Simulation summary

| Formula | Case | Functional | Remark | Result |
|---|---|---|---|---|
| adsorbate-free Cu(111) | band of the bend of CH bonded to two C and Cu (mixed with the bend of CH bonded to two C; the 3rd highest in wavenumber of 8 such; 2 modes per cell) at the reacting site after the step RuCp2 → Ru(C5H5)* + C5H5*, 0.9 nm² cell | r²SCAN+rVV10 | the product may have lower forms | share of the named motion in the band 50 % |
| Re_5 cluster on the clean NiAl(110) surface | lowest heaped or upright form | r²SCAN+rVV10 | the program warned about an electronic state | shortest Re-Re distance within the cluster 2.42 Å; shortest distance to a surface Ni atom 2.41 Å; net Bader charge on the cluster -1.82 e; net Hirshfeld spin moment on the cluster 0.2 μB; adhesion energy against the free cluster frozen in this shape (positive if bound) 12.52 eV |